Computed values

crystal & space group & system & functional & remark & result \\
\hline
Ruddlesden-Popper-type Ba₄Hf₃O₁₀ & - & (001) film, +2% biaxial strain, Cmce, axes of the ideal Ruddlesden-Popper cell with a ≤ b & LDA & not checked against measurements; functionals give different space groups & unit cell parameter a 4.208 Å; b-axis length 4.208 Å; unit-cell dimension c 29.345 Å; V/f.u. 259.78 Å3; average cation–anion–cation bond angle between linked octahedra 175.5 degrees \\
anatase titanium dioxide & No. 141 & Cr_Ti, charge 0, spin 1, about C2v symmetry, nucleus: O with 1 Cr at 1.77 Å and 2 Ti at 2.04 Å, 1.77 Å from the atom with the most spin & r2SCAN on HSE06 geometries & - & ¹⁷O quadrupolar coupling constant C_Q 1.41 MHz; net spin within the atom's Voronoi cell -0.086 electrons \\
antimony-doped anatase TiO₂ (I41/amd), 6.25% Ti-site substitution, 1.8×10²¹ cm⁻³ & - & neutral dopants arranged periodically, fixed undoped r2SCAN cell, without spin-orbit interaction & HSE06 on r2SCAN geometries & this method missed its lab check; the Fermi level is uncertain & height of the Fermi level above the valence band top 4.230 eV \\
Ti₃AlC(001)/m-HfO₂(001)/Ti₃AlC(001) stack & - & O atom (bonded to 3 Hf at 2.01 to 2.12 Å; 2.6 Å from the defect's centre; 3.5 Å into the monoclinic HfO2(001) from the electrode's outer plane) at interstitial O (1.9 Å into the monoclinic HfO2(001) from the electrode's outer plane) in a stack & r2SCAN ΔSCF & atoms' shifts narrowly missed their lab check; one small model of the interface; the stack's own moments are left out; the oxide's binding energies are probably too high & O 1s core-electron binding energy (CEBE) from the Fermi level, with one-line calibration to experiment 531.27 eV \\
monoclinic HfO2 & P21/c & In on Hf's site next to Si on Hf's site, charge 0, spin 1/2, about C1 symmetry, nucleus: Si with 5 O at 1.67 to 1.84 Å, part of the defect, 1.73 Å from the atom with the most spin & DD-PBE0 on HSE06 geometries & a lower, rearranged state exists & net spin within the atom's Voronoi cell -0.004 electrons \\
Ta(CH₃)₂Cl₂F + HF → Ta(CH₃)Cl₂F₂ + CH₄ (gas-phase protonolysis) & - & - & ωB97M-V//ωB97X-D3(BJ) & this method missed its lab check on transition metals' reaction enthalpies & Δ_rH(298 K) -178.4 kJ mol⁻¹; Gibbs free energy change for the reaction at 100 °C and 1 bar -178.0 kJ mol⁻¹; Gibbs free energy change for the reaction at 200 °C and 1 bar -177.5 kJ mol⁻¹; Gibbs free energy change for the reaction at 300 °C and 1 bar -176.7 kJ mol⁻¹; Gibbs free energy change for the reaction at 400 °C and 1 bar -175.7 kJ mol⁻¹ \\
beta-Ga2O3 & C2/m & Na on Ga's site, on the Ga site with 6 O neighbours at a mean 2.00 Å, net spin 1 μB at charge -1 and 0 μB at charge -2 & DD-r2SCAN & such barriers missed their lab check, and real ones can be far lower & height of the crossing point above the initial-state minimum in the configuration coordinate diagram, electron capture at q = -1 0.62 eV; Marcus barrier for electron capture in charge state -1 0.72 eV \\
reduced-density amorphous InGaZnO₄ (ρ = 5.24 g cm⁻³) & - & O atom (bonded to 2 In and 1 Zn; to 2 In and 2 Zn without the defect; 2.39 Å from the defect) at an O vacancy with one H 4.2 Å away (charge -1; as H on metal; the missing O was bonded to 2 In and 1 Zn; the metals nearest to the vacant site are In at 1.6 Å, In at 1.8 Å, Zn at 2.2 Å, Zn at 2.6 Å and In at 3.4 Å) & r2SCAN & such values missed their lab check; a learned potential made the glass; metals trap two of the electrons, and in HSE06 such forms are almost never as stable as charge +1 & electric quadrupole coupling constant C_Q of the O-17 nucleus 3.57 MHz; EFG asymmetry parameter η 0.43 \\